First-principles data

formula & symmetry & system & functional & ionization energy [eV] \\
\hline
SbGaTe3 & P2_1/m, no. 11 & ultrathin sheet, 2-layer & HSE06+D3 & 5.00 \\
ordered Cd0.75Hg0.25Te(11-20) & P3m1, no. 156 & 11.5 Å slab & hybrid DFT (HSE06) & 5.70 \\
indium sulfide(10-10) & R-3c, no. 167 & 3.8 Å slab & hybrid DFT (HSE06) & 7.09 \\
Al2CaSe4(100) & I422, no. 97 & 3.7 Å slab & hybrid DFT (HSE06) & 6.55 \\